interstitial O at the Σ5 symmetric tilt grain boundary (210)[001] in NiSi2 with the fluorite (CaF2) structure, A = 1.30 nm² per solute
functional: DFT (PBEsol)
remark: not checked against measurements; the cut leaves faces that lie above the crystal's plain ones
Rice-Wang change in the work of separation per solute atom (negative if embrittling) (solute left where the cleavage finds it): -0.54 eV

O at the Σ9 (114)[1-10] symmetric tilt grain boundary in bcc W, one solute atom per 0.85 nm²
functional: DFT (PBEsol)
remark: only its sign in r2SCAN was checked against measurements
Rice-Wang change in the work of separation per solute atom (negative if embrittling) (solute at its most stable site on either fracture surface): -1.98 eV

niobium at the coincidence-lattice interface of molybdenum (110) with the (0001) face of β-phase Si3N4, 1 solute per 1.05 nm², 15:2 surface unit cell match, twist angle 19.5°, Si3N4 strain 3.6% and 1.5%
functional: r2SCAN meta-GGA
remark: this method missed its lab check; an idealized interface, with no sites tried inside the Si3N4
Rice-Wang change in the work of separation per solute atom (negative if embrittling) (solute on the Mo fracture surface): 0.42 eV
change in the work of separation per area (solute on the Mo fracture surface): 0.06 J/m²

interstitial C at the coincidence interface of C54 TiSi2(001) with Ta-terminated WC-type TaN(0001), one solute atom per 1.38 nm², matched at 7:19 surface cells, rotated by 4.2°, TaN strained by -1.2% and -1.8%, with a the shortest axis and c the longest
functional: RPBE
remark: the same calculation in r2SCAN missed its lab check; an idealized interface, with no sites tried inside the TaN; the conductor would break within itself first
Rice-Wang change in the work of separation per solute atom (negative if embrittling) (solute on the TaN fracture surface): -0.21 eV

Si substituting for Cu at the coincidence interface of Al-terminated θ-CuAl2(001) with TiN(001), one solute atom per 0.72 nm², matched at 1:4 surface cells, rotated by 0°, TiN strained by 0.3% and 0.3%
functional: RPBE
remark: the same calculation in r2SCAN missed its lab check; an idealized interface, with no sites tried inside the TiN
Rice-Wang change in the work of separation per solute atom (negative if embrittling) (solute on the CuAl2 fracture surface): -0.34 eV

hydrogen at the coincidence-lattice interface of iridium (111) with the titanium-terminated (111) face of TiN, 1 solute per 1.02 nm², 16:13 surface unit cell match, twist angle 13.9°, TiN strain 0.8% and 0.8%
functional: RPBE
remark: the same calculation in r2SCAN missed its lab check; an idealized interface, with no sites tried inside the TiN; the conductor would break within itself first
Rice-Wang change in the work of separation per solute atom (negative if embrittling) (solute on the Ir fracture surface): -0.77 eV

Nb-decorated Mo(110)–bcc Ta(110) coincidence interface, Γ = 1/0.63 atoms/nm², 9:8 interface supercell, twisted by 19.5°, Ta lattice strained 1.1% and 1.1%
functional: DFT (PBEsol)
remark: the same calculation in r2SCAN missed its lab check; an idealized interface, with no sites tried inside the Ta; an atom of the conductor has entered the other material
Rice-Wang change in the work of separation per solute atom (negative if embrittling) (solute on the Mo fracture surface): -0.23 eV

interstitial O at the metastable form of the coincidence interface of Si-terminated NiSi2(111) with N-terminated TiN(111), 1 solute per 0.88 nm², 7:12 surface unit cell match, twist angle 10.9°, TiN strain -2.8% and -2.8%
functional: r2SCAN meta-GGA
remark: this method missed its lab check; an idealized interface, with no sites tried inside the TiN; the clean interface may be only metastable; a lower, rearranged form isn't counted; the fracture surfaces are metastable; a lower, rearranged form on a fracture surface isn't counted; the conductor would break within itself first
Rice-Wang change in the work of separation per solute atom (negative if embrittling) (solute on the TiN fracture surface): 2.16 eV
change in the work of separation per area (solute on the TiN fracture surface): 0.39 J/m²

Ta solute at the (11-23)[1-100] symmetrical tilt grain boundary in hcp Ru, A = 0.83 nm² per solute
functional: DFT (PBEsol)
remark: only its sign in r2SCAN was checked against measurements
Rice-Wang change in the work of separation per solute atom (negative if embrittling) (solute at its most stable site on either fracture surface): 0.31 eV

Pd at the Σ3 symmetric tilt boundary with (111) boundary plane and [1-10] tilt axis in fcc Cu, A = 0.66 nm² per solute
functional: r2SCAN meta-GGA
remark: only its sign was checked against measurements
Rice-Wang change in the work of separation per solute atom (negative if embrittling) (solute at its most stable site on either fracture surface): -0.20 eV
change in the work of separation per area (solute at its most stable site on either fracture surface): -0.05 J/m²

O interstitial at the coincidence interface between tetragonal MoSi2(110) and N-terminated TaN(0001) (WC structure), 1 solute per 0.71 nm², 4:9 surface unit cell match, twist angle 0.1°, TaN strain 2.8% and 2.5%
functional: DFT (PBEsol)
remark: the same calculation in r2SCAN missed its lab check; an idealized interface, with no sites tried inside the TaN; the fracture surfaces are metastable
Rice-Wang change in the work of separation per solute atom (negative if embrittling) (solute on the MoSi2 fracture surface): -0.50 eV

F at the coincidence interface of Cu(111) with β-Si3N4(0001), one solute atom per 0.50 nm², matched at 9:1 surface cells, rotated by 0°, Si3N4 strained by -0.3% and -0.3%
functional: r2SCAN meta-GGA
remark: this method missed its lab check; an idealized interface, with no sites tried inside the Si3N4; the conductor would break within itself first; the fracture surfaces are metastable; includes a transfer of charge that parted faces wouldn't have
Rice-Wang change in the work of separation per solute atom (negative if embrittling) (solute on the Si3N4 fracture surface): -1.04 eV
change in the work of separation per area (solute on the Si3N4 fracture surface): -0.33 J/m²

magnesium substituted for aluminum at the (112)[1-10] symmetrical tilt grain boundary in theta-CuAl2, A = 0.83 nm² per solute
functional: RPBE
remark: not checked against measurements; the fracture surfaces are metastable
Rice-Wang change in the work of separation per solute atom (negative if embrittling) (solute at its most stable site on either fracture surface): -0.08 eV

Ag-doped Σ3(110) twist grain boundary in bcc molybdenum, A = 0.84 nm² per solute
functional: DFT (PBEsol)
remark: only its sign in r2SCAN was checked against measurements
Rice-Wang change in the work of separation per solute atom (negative if embrittling) (solute left where the cleavage finds it): -1.27 eV

platinum at the coincidence interface joining Cu(111) to bcc Ta(110), Γ = 1/0.78 atoms/nm², 14:10 interface supercell, twisted by 10.2°, Ta lattice strained 3.1% and -2.7%
functional: DFT (PBEsol)
remark: the same calculation in r2SCAN missed its lab check; an idealized interface, with no sites tried inside the Ta; the conductor would break within itself first
Rice-Wang change in the work of separation per solute atom (negative if embrittling) (solute on the Ta fracture surface): -0.06 eV

interstitial C at the coherent interface of C54 TiSi2(001) with O-terminated α-quartz SiO2(0001), one solute atom per 0.59 nm², matched at 1:1 surface cells, rotated by 0.1°, SiO2 strained by -2.9% and -3.4%, with a the shortest axis and c the longest
functional: RPBE
remark: the same calculation in r2SCAN missed its lab check; an idealized interface, with no sites tried inside the SiO2; the conductor would break within itself first; the fracture surfaces are metastable; the bare oxygen-rich face may have a lower form
Rice-Wang change in the work of separation per solute atom (negative if embrittling) (solute on the TiSi2 fracture surface): -0.37 eV

Cu substituting for Mo at the coincidence interface of tetragonal MoSi2(110) with Ti-terminated TiN(111), one solute atom per 0.71 nm², matched at 4:9 surface cells, rotated by 0.1°, TiN strained by 0.9% and 0.6%
functional: DFT (PBEsol)
remark: the same calculation in r2SCAN missed its lab check; an idealized interface, with no sites tried inside the TiN; the conductor would break within itself first
Rice-Wang change in the work of separation per solute atom (negative if embrittling) (solute on the TiN fracture surface): 0.78 eV

interstitial C at the metastable form of the coincidence interface of NiAl(110) with N-terminated wurtzite AlN(000-1), one solute atom per 0.93 nm², matched at 8:11 surface cells, rotated by 12.4°, AlN strained by 3.7% and -2.7%
functional: RPBE
remark: the same calculation in r2SCAN missed its lab check; an idealized interface, with no sites tried inside the AlN; the clean interface may be only metastable; the conductor would break within itself first; the fracture surfaces are metastable; includes a transfer of charge that parted faces wouldn't have
Rice-Wang change in the work of separation per solute atom (negative if embrittling) (solute on the AlN fracture surface): -2.82 eV

sigma-5 (310)[001] symmetric tilt grain boundary in fcc Al with Si impurity, A = 1.01 nm² per solute
functional: RPBE
remark: only its sign in r2SCAN was checked against measurements
Rice-Wang change in the work of separation per solute atom (negative if embrittling) (solute left where the cleavage finds it): -0.22 eV

B at the Σ5 (001) twist grain boundary in fcc Rh, one solute atom per 0.72 nm²
functional: DFT (PBEsol)
remark: only its sign in r2SCAN was checked against measurements
Rice-Wang change in the work of separation per solute atom (negative if embrittling) (solute at its most stable site on either fracture surface): -0.18 eV

F interstitial at the Σ5 (310)[001] symmetric tilt grain boundary in CsCl-type NiAl, A = 0.78 nm² per solute
functional: r2SCAN meta-GGA
remark: not checked against measurements; the host has moments that may be an artifact
Rice-Wang change in the work of separation per solute atom (negative if embrittling) (solute left where the cleavage finds it): -2.03 eV
change in the work of separation per area (solute left where the cleavage finds it): -0.42 J/m²
free-surface segregation energy from an interstitial site in bulk NiAl (negative if bound) (solute left where the cleavage finds it): -4.29 eV

Al substituting for Si at the coincidence interface of C54 TiSi2(001) with Ru(0001), 0.79 nm² of interface per impurity atom, 1:3 surface cell coincidence, in-plane misorientation 29.9°, Ru slab strained by 2% and 1.4%, a axis shortest and c axis longest
functional: RPBE
remark: the same calculation in r2SCAN missed its lab check; an idealized interface, with no sites tried inside the Ru; the conductor would break within itself first
Rice-Wang change in the work of separation per solute atom (negative if embrittling) (solute on the TiSi2 fracture surface): -0.40 eV

aluminum at the coincidence-lattice interface of rhodium (111) with the titanium-terminated (111) face of TiN, 1 solute per 1.00 nm², 16:13 surface unit cell match, twist angle 13.9°, TiN strain -0.4% and -0.4%
functional: RPBE
remark: the same calculation in r2SCAN missed its lab check; an idealized interface, with no sites tried inside the TiN; the conductor would break within itself first
Rice-Wang change in the work of separation per solute atom (negative if embrittling) (solute on the Rh fracture surface): -0.21 eV

O at the coincidence interface of Cu(111) with O-terminated α-Al2O3(0001), 1 solute per 0.72 nm², 13:4 surface unit cell match, twist angle 13.9°, Al2O3 strain -4.2% and -4.2%
functional: r2SCAN meta-GGA
remark: this method missed its lab check; an idealized interface, with no sites tried inside the Al2O3; the host has moments that may be an artifact; the conductor would break within itself first; the fracture surfaces are metastable; the bare oxygen-rich face may have a lower form
Rice-Wang change in the work of separation per solute atom (negative if embrittling) (solute on the Cu fracture surface): -0.97 eV
change in the work of separation per area (solute on the Cu fracture surface): -0.22 J/m²